Computed values

crystal & space group & system & functional & remark & result \\
\hline
antipolar orthorhombic (Pbca) Hf0.5Zr0.5O2 doped with 12.5 cat.% Y, charge-compensated by oxygen vacancies on 3.12% of the O sites & - & epitaxial constraint: polar phase (111), biaxial strain 0%, orientation of lowest energy for this phase, 1 SQS, Hf14Zr14Y4O62 & PBEsol & not checked against measurements & energy relative to the polar Pca21 film -1.5 meV per formula unit \\
the reaction HCOOH* → HCOO* + H* on Rh(211) precovered with 5.6 Cl per nm² & - & 1.07 nm² cell & rev-vdW-DF2 & not checked against measurements & reaction energy (each species adsorbed separately) -0.15 eV \\
tantalum nitride (TaN) & #189 & Co_Ta center, most favorable crystallographically distinct site, rich conditions limited only by the pure elements or spontaneous vacancies, no other intermetallics or compounds included & r2SCAN & not checked against measurements; may not be converged with the cell's size & solution energy (Ta-rich, Co from bulk Co) 2.99 eV; solution energy (N-rich, Co from bulk Co) 0.29 eV \\
bixbyite-type Y2O3(111) prehydroxylated with 3.1 OH/nm² in bridge sites, after uptake of 4.1 HCl/nm² & - & in-plane supercell area: 1.94 nm2 & r2SCAN+rVV10 & a rebuilt layer, which a real surface needn't reach; from a provisional projection & mean H-O ICOHP (added H bonded to 1 O) -9.19 eV; mean H-O bond order ICOBI (added H bonded to 1 O) 0.77 \\
SiClI2 on (010)-oriented NiSi with a mixed Ni/Si terminating layer (crystal axes chosen so that b < a < c) & - & - & rev-vdW-DF2 & - & net Bader charge on the adsorbate -0.30 e; work function change on adsorption (one adsorbate per 1.16 nm²) -0.25 eV; highest harmonic wavenumber of the adsorbate 511 cm-1 \\
Si-Si bond oxidation of Si(OH)3-Si(GeH3)3 (SiGe cluster model) by HO2⁻ in aqueous solution & - & microsolvated by 3 additional H2O, c(etchant) = 1 mol/L, oxidation in multiple steps & ωB97M-V/SMD//B3LYP-D4 & this method missed its lab check & gas-phase electronic part of the Gibbs energy barrier at 25 °C 7.8 kJ/mol; continuum solvation part of the Gibbs energy barrier at 25 °C 36.0 kJ/mol; zero-point part of the Gibbs energy barrier at 25 °C -4.1 kJ/mol; thermal enthalpy part of the Gibbs energy barrier at 25 °C -0.8 kJ/mol; entropic (-TΔS) part of the Gibbs energy barrier at 25 °C 2.9 kJ/mol \\
gaseous Mo(NtBu)2Me2 & - & name: bis(tert-butylimido)dimethylmolybdenum & G0W0@ωB97X-D3(BJ)//ωB97X-D3(BJ) & not checked against measurements & binding energy of occupied level 13 (counted from the highest, with levels of like energy grouped) 14.0 eV; binding energy of occupied level 14 (counted from the highest, with levels of like energy grouped) 15.1 eV; binding energy of occupied level 15 (counted from the highest, with levels of like energy grouped) 15.3 eV; binding energy of occupied level 16 (counted from the highest, with levels of like energy grouped) 15.5 eV; binding energy of occupied level 17 (counted from the highest, with levels of like energy grouped) 17.6 eV; binding energy of occupied level 18 (counted from the highest, with levels of like energy grouped) 21.3 eV \\
amorphous Ga-Zn oxide (Ga:Zn = 2:1) & - & O atom (bonded to 2 Ga and 1 Zn; 2.79 Å from the defect) at interstitial H (charge +1; as a hydroxyl; nearest metals Ga at 2.3 Å, Zn at 2.4 Å, Ga at 2.5 Å, Ga at 2.5 Å and Zn at 2.6 Å) & r2SCAN & such values missed their lab check; a learned potential made the glass & quadrupole coupling C_Q of ¹⁷O 5.00 MHz; field-gradient asymmetry η 0.50 \\
rutile GeO2 (P42/mnm) with F on 3.12% of the O sites (2.2×10²¹ cm⁻³) & - & periodic array of neutral dopants, at the undoped r2SCAN lattice & r2SCAN & not checked against measurements & mean linear lattice strain if the cell were freed 0.644 %; lattice strain along c if the cell were freed 0.750 %; lattice strain perpendicular to c if the cell were freed 0.592 %; linear lattice strain per dopant density 2.88 Å³; computed change in the band gap from the dopants' lattice strain alone -0.273 eV \\
α-cristobalite SiO2(101) surface with 4.9 single silanol groups/nm² & - & reaction O-SiH(NMe2)2* + Me2NNH2 → O-SiH(NMe2)(NHNMe2)* + HNMe2 (co-reactant's ligand exchange; following O-H* + SiH(NMe2)3 → O-SiH(NMe2)2* + HNMe2; the grafted Si is bonded to one O of the surface), computational cell spanning 1.63 nm^2 & rev-vdW-DF2//r2SCAN+rVV10 & r2SCAN+rVV10 missed its lab check on barriers; a higher saddle may lie on the way & activation barrier (from the adsorbed state) 1.18 eV; transition-state energy (relative to the separated reactants) 0.14 eV; reverse barrier (from the adsorbed products) 0.81 eV \\
bare GaN(10-10) & - & Cl atom (in AlCl2; bonded to Al, and to Ga of the surface) of reacted AlCl3 (split into AlCl2 (on Ga and N) and Cl (on Ga)), coverage 1.01 per nm² & r2SCAN ΔSCF on r2SCAN+rVV10 geometries & not checked against measurements; other products may be lower & core-level Cl 2p3/2 binding-energy shift (relative to Cl bonded to Al in gaseous AlCl3) -1.82 eV; initial-state part of the Cl 2p3/2 shift (relative to Cl bonded to Al in gaseous AlCl3) 0.12 eV; final-state (screening) part of the Cl 2p3/2 shift (relative to Cl bonded to Al in gaseous AlCl3) -1.94 eV \\
hydroxylated monoclinic HfO2(001), with 7.6 bridging OH per nm² & - & reaction O-H* + O-SiH(NMe2)2* → (O)2SiH(NMe2)* + HNMe2 (later ligand exchange; following O-H* + SiH(NMe2)3 → O-SiH(NMe2)2* + HNMe2; the grafted Si is bonded to one O of the surface), 1.06 nm² cell & HSE06-D3(BJ)//r2SCAN+rVV10 & r2SCAN+rVV10 missed its lab check on barriers; a higher saddle may lie on the way; a lower path may exist; the by-product is still bonded & reverse barrier (from the adsorbed products) 0.53 eV \\